When Fe$_{\mathrm{Ga}}$–N$_{\mathrm{i}}$ in wurtzite GaN (spin state with total moment 4 μB for defect charge +2 and 3 μB for defect charge +1) is calculated with HSE06 hybrid DFT (remark: may be a broken-symmetry spin state), the (+/2+) defect level above the top of the valence band is 0.29 eV and the (+/2+) defect level below the bottom of the conduction band is 2.92 eV. We ran r2SCAN meta-GGA on Hg$_{\mathrm{Al}}$ in α-Al$_2$O$_3$ (spin state with total moment 0 μB for defect charge -1 and 1 μB for defect charge -2) (remark: this method missed its lab check) and found that its (2-/-) defect level above the top of the valence band is 6.45 eV and its (2-/-) defect level below the bottom of the conduction band is 0.70 eV. When W$_{\mathrm{Al}}$ in ordered Ga$_{0.75}$Al$_{0.25}$P in P$\bar{4}$3m, #215 (ordered alloy) is calculated with DD-RSH-CAM (remark: spin-orbit coupling matters here, and is left out; less sure for a partly filled d or f shell), the (0/+) defect level above the top of the valence band is 1.29 eV, the (0/+) defect level below the bottom of the conduction band is 1.08 eV, the (-/0) defect level above the top of the valence band is 1.77 eV and the (-/0) defect level below the bottom of the conduction band is 0.60 eV. We ran DD-r2SCAN on N$_{\mathrm{O}}$–Sn$_{\mathrm{Hf}}$ in monoclinic HfO$_2$ (ground-state configuration in each charge state) (remark: its two charges lie on unlike sites or axes; not checked against measurements) and found that its (-/+) defect level above the top of the valence band is 2.11 eV, its ∂(ε(+1/-1) − E$_{VBM}$)/∂P is 8 meV/GPa and its pressure dependence of the (+1/-1) level depth below E$_C$, d(E$_C$ − E$_T$)/dP is 0 meV/GPa. When interstitial Ir in amorphous SrTiO$_3$ (energetically preferred site of each cell, arithmetic mean over cells) is calculated with r2SCAN meta-GGA (remark: not checked against measurements; a learned potential made the glass), the (2+/3+) defect level above the top of the valence band is 1.48 eV, the (+/2+) defect level above the top of the valence band is 1.61 eV and the (-/+) defect level above the top of the valence band is 2.54 eV. When N$_{\mathrm{i}}$ in zircon-type HfO$_4$Si is calculated with G₀W₀@r2SCAN + r2SCAN relaxation energies (remark: a lower state may be missing; an unsure finite-size correction; the carriers may be the host's own; a charge may not be stable; the host's gap may be too narrow; not converged with the cell's size; not checked against measurements), the (3+/4+) defect level above the top of the valence band is 0.14 eV. When O$_{\mathrm{N}}$ in N$_2$OSi$_2$ in Cmc2$_1$, #36 (μ$_{tot}$(q = -1) = 0 μB, μ$_{tot}$(q = -2) = 1 μB, q = -2 in a metastable atomic configuration) is calculated with DD-r2SCAN (remark: one charge is never the lowest (negative U)), the (2-/-) defect level above the top of the valence band is 7.65 eV and the (2-/-) defect level below the bottom of the conduction band is 0.40 eV. When C$_{\mathrm{Si}}$–Cl$_{\mathrm{C}}$ in 4H-CSi (ground-state configuration in each charge state) is calculated with DD-r2SCAN (remark: its two charges lie on unlike sites or axes; not checked against measurements), the (+/2+) defect level above the top of the valence band is 2.18 eV, the ∂(ε(+2/+1) − E$_{VBM}$)/∂P is -4 meV/GPa and the pressure dependence of the (+2/+1) level depth below E$_C$, d(E$_C$ − E$_T$)/dP is 7 meV/GPa.